Simulation summary

orthorhombic CuGeO3 by PBE0 (remark: in its own antiferromagnetic order) => magnetization M 0.00 μ_B/atom
D03 Mn3Si by r²SCAN => magnetization M 0.25 μ_B/atom